Within transition-state theory with Eckart tunneling on r²SCAN-D4//ωB97X-D3(BJ), the gas-phase ligand exchange Sc(acac)3 + BH3 → ScH(acac)2 + BH2OC(CH3)(CHC(CH3)(O)) (acac: acetylacetonate) (remark: not checked against measurements) is found to have a log10 of the rate constant in cm³ molecule⁻¹ s⁻¹ (100 °C, high-pressure limit) of -27.9, a log10 of the rate constant in cm³ molecule⁻¹ s⁻¹ (200 °C, high-pressure limit) of -25.0, a log10 of the rate constant in cm³ molecule⁻¹ s⁻¹ (300 °C, high-pressure limit) of -23.1 and a log10 of the rate constant in cm³ molecule⁻¹ s⁻¹ (400 °C, high-pressure limit) of -21.7.
Within r²SCAN ΔSCF on HSE06 geometries, an O atom (bonded to 1 H at 0.97 Å, 2 In at 2.30 to 2.32 Å and 1 Hf at 2.50 Å; bonded to the added H; 0.3 Å into the amorphous HfO2 from the interface) at interstitial H (charge +1; at the interface) in a stack of HfO2/InP(001) stack (In-terminated substrate) (remark: atoms' shifts narrowly missed their lab check; one small model of the interface) is found to have a core-level O 1s binding-energy shift (relative to the same atom without the defect) of 2.22 eV.
Within r²SCAN+rVV10, a surface Al atom (bonded to 4 O and F, and to O of the adsorbate; 1.9 Å below the adsorbate-free surface's top heavy atom) beside intact adsorbed CO2 on amorphous Al2O3 with 7.2 F atoms/nm² (coverage 0.90 per nm²) (remark: one small patch, and a learned potential made the glass; the surface is metastable, as it has a lower form) is found to have a shortest bond length Al-O of 1.82 Å, a longest bond length Al-O of 1.99 Å, a bond length Al-F of 1.82 Å and a bond length Al-O (to the adsorbate) of 2.10 Å.
A free-standing 1.53 nm thick (111) film of Al2Sc (Fd-3m) (13 atomic layers, both faces Al-terminated and cut 1.64 Å above the next Sc layer) was studied in r²SCAN (remark: this method missed its lab check on elements' work functions), where its work function equals 4.35 eV.